Calculated properties

A C atom (bonded to H and 2 C, and to Ru of the surface) of intact adsorbed NiCp2 on bare RuAl(110) surface (adsorbed at an areal density of 1.00/nm²) was studied in RPBE ΔSCF on r2SCAN+rVV10 geometries (remark: not checked against measurements; partly dissociated, with a bond stretched by over 18%), where its C 1s binding energy shift relative to C bonded to 4 H in gas-phase CH4, with the work function of the adsorbate-free surface added equals -2.31 eV.
A native Hf interstitial in monoclinic HfO2 (most stable geometry for each charge state) was studied in DFT-HSE06 (remark: a doubtful state; not checked against measurements), where its lowest eigenvalue of the elastic dipole tensor in charge state +4, with the Fermi level at the VBM (positive for lattice expansion) equals 16.8 eV, its second-largest principal value of the elastic dipole tensor P_ij at q = +4 with the Fermi level at the valence band edge (positive sign for expansion) equals 33.3 eV and its highest principal component of the elastic dipole tensor, P_max (charge state +4, Fermi level at the valence band maximum, positive for expansion of the host) equals 34.2 eV.
Within optB88-vdW//rev-vdW-DF2, the reaction RhH(PF3)4* → RhH(PF3)3* + PF3* on Si-terminated MnP-type RhSi(011) (axes b < a < c) (remark: the same calculation in rev-vdW-DF2 missed its lab check) is found to have a forward barrier E_a,fwd, referenced to the adsorbed reactant of 0.48 eV and an energy of the activated complex relative to the reactant in the gas phase of -0.38 eV.
The reaction toluidine → C7H8N* + H* (by N-H scission, opening one of the surface's Si-O bonds; toluidine = p-toluidine) on amorphous SiO2 with 4.1 OH per nm² (1.45 nm² cell) was studied in r2SCAN+rVV10 (remark: not checked against measurements; one patch of a glass that a learned potential made; the slab has a lower form), where its energy of the adsorbed products relative to the separated reactants equals -0.32 eV.
Within ωB97M-V//ωB97X-D3(BJ), the gas-phase dissociative electron attachment e⁻ + WCp2H → WCp2 + H⁻ (remark: not checked against measurements) is found to have a thermochemical threshold at 0 K of 2.22 eV.
Within LAK on r2SCAN geometries, an O atom (bonded to 1 In, 1 Ga and 2 Zn at 1.80 to 2.23 Å) in amorphous phase of InGaZnO4 (3 K/ps quench) (defect-free quenched configuration #8) (remark: such values missed their lab check; a learned potential made the glass) is found to have a ¹⁷O C_Q of -2.50 MHz.
Within r2SCAN+rVV10, Pca2₁ HfO2 with 3.12% Ba on cation sites, compensated by vacancies on 1.56% of O sites (film orientation (111), -3% biaxial strain, Hf31BaO63 simulation cell, one quasi-random structure) is found to have a volume/cation of 32.20 Å3, a mean anion polar displacement (fluorite reference) of 0.313 angstrom and a mean biaxial stress (tension positive) of -13.6 GPa.
Within rev-vdW-DF2 on r2SCAN+rVV10 geometries, one He atom in amorphous Ta2O5 (at one cell's lowest site, centred 2.62 Å from the nearest atom of the undisturbed glass, closest contact He to O 2.65 Å) (remark: not checked against measurements; a learned potential made the glass) is found to have an E_sol (vs. free gas, < 0 if bound) of -0.01 eV.
Within DFT-PBEsol, N at the coincidence interface of Ru(0001) with N-terminated WC-type TaN(0001) (one solute atom per 1.01 nm², matched at 16:13 surface cells, rotated by 13.9°, TaN strained by 2.2% and 2.2%) (remark: the same calculation in r2SCAN missed its lab check; an idealized interface, with no sites tried inside the TaN; the fracture surfaces are metastable) is found to have a Rice-Wang change in cleavage work per impurity atom (negative when embrittling), impurity left on the Ru side of the cleaved interface of -2.45 eV.
Within r2SCAN+rVV10, the reaction AsH3(g) → AsH2* + H* (dissociative adsorption) at the two atoms of one dimer (bare Si and bare Si) on clean 2×1-reconstructed Si(001) surface with one C atom at the nearest like surface site to which the reaction site is not bonded (2.36 nm² slab cell) is found to have an As–Si distance for the bond formed in the reaction, in the product of 2.38 angstrom and a H–Si distance for the bond formed in the reaction, in the product of 1.49 angstrom.
the reaction Si2Cl6* → 2 SiCl3* on Ni/Si-terminated NiSi(111) precovered with 2.6 Si per nm² (simulation cell of 1.16 nm² in the surface plane) was studied in rev-vdW-DF2 (remark: this method missed its lab check on clean surfaces' barriers; only an estimate, as no saddle converged; the clean surface's value is doubtful; it binds differently on the clean surface), where its ΔΔE_TS (covered − clean, each vs. gas phase) equals 0.45 eV.
The reaction N-H* + TiCl4 → N-TiCl3* + HCl at a full inhibitor layer of acetylacetone (enol) (bound by Hacac + NH2* → C5H7O2* + NH3; 3.4 per nm²), less one molecule per cell, on amorphous Si3N4 with surface densities of 4.3 NH2 and 4.3 NH per nm² (at a gas pressure of 10 Pa, in a 1.16 nm² simulation cell) was studied in transition-state theory on rev-vdW-DF2//r2SCAN+rVV10 (remark: not checked against measurements; its edge-sharing tetrahedra may be unusually reactive; one patch of a glass that a learned potential made; the slab has a lower form; with estimated vibrations), where its Arrhenius activation energy E_a with the adsorbed state as initial state, T = 250 °C equals 2.12 eV, its log10 of the forward rate constant from the adsorbed state (s⁻¹) at 250 °C equals -7.3, its common logarithm of the rate coefficient for the reverse process (per second) at 250 °C equals 11.4 and its decadic logarithm of the reaction probability per incident molecule at 250 °C equals -16.8.
Within harmonic transition-state theory on rev-vdW-DF2, CH3C(O)NCH(ads) → CH3C(O)NC(ads) + H(ads) on the Ru(0001) surface (remark: this method missed its lab check on barriers) is found to have a log₁₀ of the forward rate constant k_f (s⁻¹) at 200 °C of 9.0, a log₁₀ of the forward rate constant k_f (s⁻¹) at 300 °C of 9.8, a log₁₀ of the forward rate constant k_f (s⁻¹) at 400 °C of 10.4 and a log10 of the reverse rate constant in s⁻¹ at 300 °C, per site at unit coverages of 6.1.
A native Pd interstitial in Pd2Al3 in P-3m1, No. 164 was studied in RPBE + transition-state theory with r2SCAN vibrations (remark: the same calculation in r2SCAN missed its lab check on diffusion in compounds), where its log₁₀(D_d / cm² s⁻¹) of the defect itself at 300 °C, perpendicular to the c axis equals -17.1.
Within r2SCAN+rVV10 on rev-vdW-DF2 geometries, an ordered monolayer of the carboxylic acid C13H26O2 (R-COOH → RCOO* + H*, R = dodecyl, H* on a surface anion) on bare (-111)-oriented monoclinic ZrO2 surface (remark: not checked against measurements; a small difference, which magnifies errors) is found to have a grafting energy per additional molecule between grafting densities of 2.25 and 4.51 nm⁻² (negative = favourable) of -2.6 eV.
the aqueous cleavage of the Ge-H bond of GeH(GeH3)2-H (a cluster model of germanium) by two HF (3 more waters included explicitly, 1 mol dm⁻³ etchant with its components already associated, proceeds directly with no adduct) was studied in PBE0-D3(BJ)/SMD//B3LYP-D4 (remark: this method missed its lab check; the change with temperature is unreliable; ωB97M-V's barriers for Ge and SiGe are far above those from measured etch rates), where its decadic logarithm of the Eyring–Polanyi rate per bond in s⁻¹ at 80 °C with the pre-formed etchant complex at 1 mol dm⁻³ equals -9.0.
Within LAK on r2SCAN geometries, an O atom (bonded to 4 In; 3.96 Å from the defect) at interstitial H (charge +1; as a hydroxyl; nearest metals In at 2.6 Å, In at 2.6 Å, In at 2.7 Å, In at 3.1 Å and In at 3.3 Å) in amorphous In2O3 (remark: such values missed their lab check; a learned potential made the glass) is found to have a ¹⁷O C_Q of 2.21 MHz.
Within DFT-r2SCAN, the 11 O atoms (those within 4 Å of the defect) at an O vacancy (charge +2; the missing O was bonded to 1 Ga and 2 Zn; nearest metals Zn at 1.9 Å, Ga at 2.4 Å, Zn at 2.5 Å, Ga at 2.8 Å and Zn at 3.6 Å) in amorphous In-Ga-Zn oxide (In:Ga:Zn = 1:3:6) (remark: not checked against measurements; a learned potential made the glass; without the cell's charged background, about 0.2 eV higher per unit of positive charge) is found to have a mean initial-state ΔE_B(O 1s) relative to the same atoms with no defect of 0.02 eV.
Within transition-state theory on r2SCAN+rVV10, trimethoxy(propyl)silane adsorbed on bare C54-TiSi2(001) (1.57 nm² cell, gas at 10 Pa) (remark: not checked against measurements; a lower, reacted state exists; includes a rearrangement of the surface; the slab has a lower form) is found to have a lg θ_eq for molecular adsorption at 250 °C, with no reactions considered of 0.0.
The etch step (*Ge)(*Si)(*SiH)SiF + HF(g) + H2O(g) → (*Ge)(*Si)SiF2 + *SiH2 + H2O(g) (HF breaking the Si-Si dimer bond, with H2O as the proton's relay; Ge in place of one of the site's Si neighbours) on dimer-reconstructed Si(100)-(2×1) surface with each dimer atom capped by one H (lateral cell area of 1.18 nm²) was studied in transition-state theory on HSE06-D3(BJ)//r2SCAN+rVV10 (remark: r2SCAN+rVV10 missed its lab check on barriers), where its log10 of the kinetic constant in s⁻¹ for the adsorbed molecule passing over the barrier at 25 °C equals -5.8, its log10 of the kinetic constant in s⁻¹ for the adsorbed molecule passing over the barrier at 250 °C equals 1.4 and its log10 of the kinetic constant in s⁻¹ for the adsorbed molecule passing over the barrier at 600 °C equals 5.2.
Tricarbonyl(trimethylenemethane)ruthenium adsorbed on a full inhibitor layer of acetylacetone (enol) (bound by Hacac → C5H7O2* + ½ H2; 2.7 per nm²), less one molecule per cell, on Cu (111), bare (at a gas pressure of 10 Pa, in a 1.48 nm² simulation cell) was studied in transition-state theory on optB88-vdW//r2SCAN+rVV10 (remark: not checked against measurements; the inhibitors move aside, over an unknown barrier; with estimated vibrations), where its lg θ_eq for molecular adsorption at 250 °C, with no reactions considered equals -7.5.
the third intermediate in the aqueous cleavage of the Si-N bond of Si(NH2)(OH)2-NH2 (a cluster model of silicon nitride) by water (helped by H3PO4) (3 further explicit waters, etchant at 1 mol/L, associative path; at this point: adduct) was studied in ωB97M-V/SMD//B3LYP-D4, where its Wiberg index of the scissile Si–N bond to the leaving group equals 0.46, its IAO charge on the central Si atom equals 1.85 e and its IAO charge q(N) of the leaving atom equals -0.78 e.
Within r2SCAN+rVV10//rev-vdW-DF2, MoOF3/Mo(111) (remark: the same calculation in rev-vdW-DF2 missed its lab check; some starts fell apart, so it may be short-lived) is found to have an adsorbate binding energy (negative = attractive) of -6.23 eV and a formation energy ΔE_f with respect to solid molybdenum and gaseous HF, H2O and H2 of -6.21 eV.
Ti_Al in NiAl(110) (Al/Ni-terminated, site depth 4.2 Å) was studied in rev-vdW-DF2, where its z(Ti) − z(top atoms of clean surface) equals -4.13 angstrom, its distance of Ti from the ideal lattice position equals 0.04 angstrom, its distance between Ti and the closest Ni atom equals 2.48 angstrom, its distance between Ti and the closest Al atom equals 2.89 angstrom, its Bader net atomic charge Q(Ti) equals 1.24 e and its maximum host-atom displacement equals 0.05 angstrom.